DFT results

gahnite (ZnAl2O4) by PBEsol → lowest optical phonon at the zone centre (negative if imaginary) 188.6 cm⁻¹, mean lattice thermal conductivity at 300 K 29.07 W/(m K), mean lattice thermal conductivity at 300 K with a single isotope of each element 29.89 W/(m K); vs experiment: thermal conductivity = 27.3 W/(m K) (ceramic, 97.0% dense, xenon flash)
AlBN2 in P-4m2, No. 115 by PBEsol → lattice constant a 2.796 Å, lattice constant c 4.128 Å, density 3.386 g/cm³, mean distance to the nearest neighbour 1.693 Å
w-BN by PBE → electron effective mass 0.42 electron masses
BeZnS2 in P-4m2, No. 115, ε_[001] = -2.4%, uniaxial by PBEsol → electron effective mass 0.52 electron masses